Q: What does DFT-PBEsol give for a neutral vacancy on the aluminum sublattice (10-fold site) in Al9Fe2Ba (space group P6/mmm, #191) (24-atom cell)?
A: The mean density of states in a window of roughly ±0.4 eV centred on EF is 0.542 states/eV per atom.

Q: What does DFT-r2SCAN give for GaInSe2 (space group P4/mmm, #123)?
A: The mean density of states in a window of roughly ±0.4 eV centred on EF is 0.370 states/eV per atom.